Calculated properties

## Fe(SeO4)F [C2/c]
r²SCAN+U and HSE06 results
wavenumber of the most intense infrared band: 853 cm⁻¹
absolute infrared intensity of the most intense band: 1134 km/mol
total IR intensity: 5132 km/mol
highest polar longitudinal optical phonon frequency: 975 cm⁻¹

## AgPd₂F₅ [C2/m]
r²SCAN and HSE06 results
wavenumber of the most intense infrared band: 505 cm⁻¹
absolute infrared intensity of the most intense band: 381 km/mol
total IR intensity: 1490 km/mol
highest polar longitudinal optical phonon frequency: 559 cm⁻¹

## chalcopyrite ZnSnP2 [I-42d]
DFT (r2SCAN) results
wavenumber of the most intense infrared band: 310 cm⁻¹
absolute infrared intensity of the most intense band: 418 km/mol
total IR intensity: 1179 km/mol
highest polar longitudinal optical phonon frequency: 360 cm⁻¹

## Ca2NiTeO6 [P21/c]
r²SCAN+U and HSE06 results
wavenumber of the most intense infrared band: 423 cm⁻¹
absolute infrared intensity of the most intense band: 1050 km/mol
total IR intensity: 6642 km/mol
highest polar longitudinal optical phonon frequency: 744 cm⁻¹

## thulium oxyiodide [P4/nmm]
r²SCAN+rVV10 and r²SCAN results
wavenumber of the most intense infrared band: 381 cm⁻¹
absolute infrared intensity of the most intense band: 1174 km/mol
total IR intensity: 1599 km/mol
highest polar longitudinal optical phonon frequency: 575 cm⁻¹

## KHC₃O₂ [P2₁/c]
DFT (r2SCAN) results
wavenumber of the most intense infrared band: 1576 cm⁻¹
absolute infrared intensity of the most intense band: 1177 km/mol
total IR intensity: 2576 km/mol
highest polar longitudinal optical phonon frequency: 3118 cm⁻¹

## delafossite YbAgO₂
r²SCAN and HSE06 results
wavenumber of the most intense infrared band: 319 cm⁻¹
absolute infrared intensity of the most intense band: 1360 km/mol
total IR intensity: 2094 km/mol
highest polar longitudinal optical phonon frequency: 635 cm⁻¹

## yttrium sulfide [Pnma]
DFT (r2SCAN) results
wavenumber of the most intense infrared band: 216 cm⁻¹
absolute infrared intensity of the most intense band: 703 km/mol
total IR intensity: 2844 km/mol
highest polar longitudinal optical phonon frequency: 342 cm⁻¹

## GeNb2O6 [Cc]
DFT (r2SCAN) results
wavenumber of the most intense infrared band: 485 cm⁻¹
absolute infrared intensity of the most intense band: 2853 km/mol
total IR intensity: 17257 km/mol
highest polar longitudinal optical phonon frequency: 925 cm⁻¹

## InGa₇N₈ [Cm]
DFT (r2SCAN) results
wavenumber of the most intense infrared band: 514 cm⁻¹
absolute infrared intensity of the most intense band: 4838 km/mol
total IR intensity: 14636 km/mol
highest polar longitudinal optical phonon frequency: 725 cm⁻¹

## LiFeGe₂O₆ [C2/c]
r²SCAN+U and HSE06 results
wavenumber of the most intense infrared band: 689 cm⁻¹
absolute infrared intensity of the most intense band: 1280 km/mol
total IR intensity: 7153 km/mol
highest polar longitudinal optical phonon frequency: 909 cm⁻¹

## CuPtF₆ [P-1]
r²SCAN and HSE06 results
wavenumber of the most intense infrared band: 560 cm⁻¹
absolute infrared intensity of the most intense band: 535 km/mol
total IR intensity: 1872 km/mol
highest polar longitudinal optical phonon frequency: 650 cm⁻¹